Simulation summary

r2SCAN+rVV10 predicts that a (102) slab of tetragonal silver manganese indium telluride (AgMn₂InTe₄) (I4̄2m, #121) has an ionization potential of 5.55 eV.